DFT results

With transition-state theory on PBEsol with r2SCAN+rVV10's prefactor, we obtain for a lone Mg adatom at a square-microfaceted A step on Zn(0001) (remark: the same calculation in r2SCAN+rVV10 missed its lab check on barriers; only a scale, as the barrier is under 3 kT) a Γ$_{edge}$ per path for hops along the step foot at 100 °C of 2.1e+11 s⁻¹, a Γ$_{edge}$ per path for hops along the step foot at 250 °C of 4.6e+11 s⁻¹ and a Γ$_{edge}$ per path for hops along the step foot at 400 °C of 7.1e+11 s⁻¹.
With transition-state theory on PBEsol with r2SCAN+rVV10's prefactor, we obtain for a single Pt adatom at a B step (with a triangular microfacet) of Mg(0001) (remark: the same calculation in r2SCAN+rVV10 missed its lab check on barriers; the adatom is metastable, as it's lower once it enters or rearranges the surface) a Γ$_{edge}$ per path for hops along the step foot at 25 °C of 4300 s⁻¹, a Γ$_{edge}$ per path for hops along the step foot at 100 °C of 240000 s⁻¹, a Γ$_{edge}$ per path for hops along the step foot at 250 °C of 2.3e+07 s⁻¹ and a Γ$_{edge}$ per path for hops along the step foot at 400 °C of 2.8e+08 s⁻¹.
With transition-state theory on r2SCAN+rVV10 with PBEsol's prefactor, we obtain for a single Zn atom adsorbed at the B step edge (triangular microfacet) of Rh(111) (remark: this method missed its lab check on barriers; the slab's magnetism may be an artefact) a Γ$_{edge}$ per path for hops along the step foot at 25 °C of 4.1e+06 s⁻¹, a Γ$_{edge}$ per path for hops along the step foot at 100 °C of 5.8e+07 s⁻¹, a Γ$_{edge}$ per path for hops along the step foot at 250 °C of 1.2e+09 s⁻¹ and a Γ$_{edge}$ per path for hops along the step foot at 400 °C of 6.2e+09 s⁻¹.
Calculations on a single Ta adatom at a B step (with a triangular microfacet) of Ru(0001) with transition-state theory on PBEsol (remark: the same calculation in r2SCAN+rVV10 missed its lab check on barriers) yield a Γ$_{edge}$ per path for hops along the step foot at 25 °C of 4.8 s⁻¹, a Γ$_{edge}$ per path for hops along the step foot at 100 °C of 1000 s⁻¹, a Γ$_{edge}$ per path for hops along the step foot at 250 °C of 450000 s⁻¹ and a Γ$_{edge}$ per path for hops along the step foot at 400 °C of 1.3e+07 s⁻¹.
Calculations on Au adatom at a close-packed Ta(110) step with transition-state theory on PBEsol (remark: the same calculation in r2SCAN+rVV10 missed its lab check on barriers) yield a Γ$_{edge}$ per path for hops along the step foot at 25 °C of 61000 s⁻¹, a Γ$_{edge}$ per path for hops along the step foot at 100 °C of 1.9e+06 s⁻¹, a Γ$_{edge}$ per path for hops along the step foot at 250 °C of 9.2e+07 s⁻¹ and a Γ$_{edge}$ per path for hops along the step foot at 400 °C of 7.9e+08 s⁻¹.
Calculations on Bi adatom at a close-packed Ir(100) step with transition-state theory on r2SCAN+rVV10 (remark: this method missed its lab check on barriers) yield a Γ$_{edge}$ per path for hops along the step foot at 25 °C of 1100 s⁻¹, a Γ$_{edge}$ per path for hops along the step foot at 100 °C of 81000 s⁻¹, a Γ$_{edge}$ per path for hops along the step foot at 250 °C of 1.1e+07 s⁻¹ and a Γ$_{edge}$ per path for hops along the step foot at 400 °C of 1.6e+08 s⁻¹.
Calculations on a single Co atom adsorbed at the B step edge (triangular microfacet) of Pd(111) with transition-state theory on PBEsol (remark: the same calculation in r2SCAN+rVV10 missed its lab check on barriers; the adatom is metastable, as it's lower once it enters or rearranges the surface) yield a Γ$_{edge}$ per path for hops along the step foot at 25 °C of 1.4e+07 s⁻¹, a Γ$_{edge}$ per path for hops along the step foot at 100 °C of 1.5e+08 s⁻¹, a Γ$_{edge}$ per path for hops along the step foot at 250 °C of 2.3e+09 s⁻¹ and a Γ$_{edge}$ per path for hops along the step foot at 400 °C of 1.1e+10 s⁻¹.
Calculations on Bi adatom at a close-packed Cu(100) step with transition-state theory on PBEsol with r2SCAN+rVV10's prefactor (remark: the same calculation in r2SCAN+rVV10 missed its lab check on barriers) yield a Γ$_{edge}$ per path for hops along the step foot at 25 °C of 1.4e+08 s⁻¹, a Γ$_{edge}$ per path for hops along the step foot at 100 °C of 8.7e+08 s⁻¹, a Γ$_{edge}$ per path for hops along the step foot at 250 °C of 7.3e+09 s⁻¹ and a Γ$_{edge}$ per path for hops along the step foot at 400 °C of 2.4e+10 s⁻¹.
Calculations on Ir adatom at a close-packed V(110) step with transition-state theory on RPBE with PBEsol's prefactor (remark: the same calculation in r2SCAN+rVV10 missed its lab check on barriers) yield a Γ$_{edge}$ per path for hops along the step foot at 25 °C of 20000 s⁻¹, a Γ$_{edge}$ per path for hops along the step foot at 100 °C of 810000 s⁻¹, a Γ$_{edge}$ per path for hops along the step foot at 250 °C of 5.4e+07 s⁻¹ and a Γ$_{edge}$ per path for hops along the step foot at 400 °C of 5.5e+08 s⁻¹.
Calculations on a single Au adatom at an A step (with a square microfacet) of Zr(0001) with transition-state theory on r2SCAN+rVV10 with PBEsol's prefactor (remark: this method missed its lab check on barriers; the slab's magnetism may be an artefact) yield a Γ$_{edge}$ per path for hops along the step foot at 25 °C of 160000 s⁻¹, a Γ$_{edge}$ per path for hops along the step foot at 100 °C of 4.1e+06 s⁻¹, a Γ$_{edge}$ per path for hops along the step foot at 250 °C of 1.7e+08 s⁻¹ and a Γ$_{edge}$ per path for hops along the step foot at 400 °C of 1.3e+09 s⁻¹.
With transition-state theory on RPBE with r2SCAN+rVV10's prefactor, we obtain for a lone Zr adatom at a square-microfaceted A step on Os(0001) (remark: the same calculation in r2SCAN+rVV10 missed its lab check on barriers) a Γ$_{edge}$ per path for hops along the step foot at 25 °C of 6.5 s⁻¹, a Γ$_{edge}$ per path for hops along the step foot at 100 °C of 1500 s⁻¹, a Γ$_{edge}$ per path for hops along the step foot at 250 °C of 690000 s⁻¹ and a Γ$_{edge}$ per path for hops along the step foot at 400 °C of 2.1e+07 s⁻¹.
Calculations on Nb adatom at a close-packed Ag(100) step with transition-state theory on PBEsol with r2SCAN+rVV10's prefactor (remark: the same calculation in r2SCAN+rVV10 missed its lab check on barriers; the adatom is metastable, as it's lower once it enters or rearranges the surface) yield a Γ$_{edge}$ per path for hops along the step foot at 25 °C of 130000 s⁻¹, a Γ$_{edge}$ per path for hops along the step foot at 100 °C of 3.9e+06 s⁻¹, a Γ$_{edge}$ per path for hops along the step foot at 250 °C of 1.8e+08 s⁻¹ and a Γ$_{edge}$ per path for hops along the step foot at 400 °C of 1.5e+09 s⁻¹.
With transition-state theory on r2SCAN+rVV10 with PBEsol's prefactor, we obtain for a lone Ru adatom at a square-microfaceted A step on Hf(0001) (remark: this method missed its lab check on barriers; the slab's magnetism may be an artefact) a Γ$_{edge}$ per path for hops along the step foot at 25 °C of 0.00015 s⁻¹, a Γ$_{edge}$ per path for hops along the step foot at 100 °C of 0.29 s⁻¹, a Γ$_{edge}$ per path for hops along the step foot at 250 °C of 1600 s⁻¹ and a Γ$_{edge}$ per path for hops along the step foot at 400 °C of 200000 s⁻¹.